Calculated properties

According to transition-state theory on ωB97M-V//r2SCAN+rVV10, the reaction O-SbBr2* + H2O → O-SbBr(OH)* + HBr (co-reactant's ligand exchange; following O-H* + SbBr3 → O-SbBr2* + HBr; the grafted Sb is bonded to one O of the surface) on low-cristobalite SiO2(101) with 4.9 single silanol groups per square nanometre (in-plane supercell area 1.63 nm²) (remark: r2SCAN+rVV10 missed its lab check on barriers; a barrierless path may exist; a lower path may exist; the products lie above the transition state) has a log10 of the rate constant of crossing the barrier in s⁻¹ (from the adsorbed state, 300 °C) of 4.0 and a log10 of the rate constant of crossing the barrier in s⁻¹ (from the adsorbed state, 400 °C) of 5.1.